According to hybrid DFT (HSE06), PbSn$_4$SeTe$_4$ [I4mm] has a heat of formation of -0.3 eV atom⁻¹.
At the PET-MAD-S 1.6 (machine-learned potential) level, LiZrIrPb [F$\bar{4}$3m] shows a bulk modulus B$_0$ of 127 GPa.
At the rSCAN level, Li$_2$PtIn [F$\bar{4}$3m] shows a volume of 16 Å³/atom.
At the DFT-PBEsol level, Cs$_2$LiAlCl$_6$ [P$\bar{3}$m1] (remark: without LO-TO splitting) shows a highest phonon wavenumber at q = 0 (without LO–TO splitting) of 422 cm⁻¹.
According to AK13, Ga$_3$BP$_3$Sb [Amm2] has an orientationally averaged effective hole mass (harmonic average) of 0.247 m_0.
According to r2SCAN-L, ordered SrNiRuSi$_{1.5}$Ge$_{0.5}$ [C2] ((001)-plane biaxial strain: +1.5%) has a near-Fermi-level density of states (DOS, window half-width ≈ 0.2 eV) of 0.397 states/eV per atom, an elastic strain energy of 4.002 meV atom⁻¹ and a mean biaxial stress (tension positive) of 2.424 GPa.
At the LAK level, CdZr [P4/nmm] shows a volume of 23 Å³/atom.
Measurements on SnO2 (rutile, P42/mnm) find an electronic permittivity of 4 (directional average) and a refractive index of 2 (approximate). At the DFT-PBEsol level, SnO2 [Pmn21] (remark: doubtful) shows a mean clamped-ion dielectric constant of 5.638 and an isotropically averaged refractive index n(λ → ∞) of 2.374.
According to DFT-PBEsol, ordered Ba$_{0.75}$Sr$_{0.25}$ZnIn [Pm] has a heat of formation of -0.3 eV atom⁻¹.
According to DFT (r2SCAN), CsPN$_2$ [Fd$\bar{3}$m] (remark: without LO-TO splitting) has a highest phonon wavenumber at q = 0 (without LO–TO splitting) of 1169 cm⁻¹.
According to DFT-PBEsol, SrLaAl$_2$Si$_2$ [P$\bar{3}$m1] has a bulk modulus B$_0$ of 67 GPa.
According to DFT (r2SCAN), WNbMo3 [R3m] has a ρ$_{ph}$(300 K) in the ab plane of 5.383 μΩ cm, a c-axis ρ$_e$-ph at room temperature of 4.789 μΩ cm, a λ of 0.258 and an electron mean free path λ (300 K) of 17.61 nm.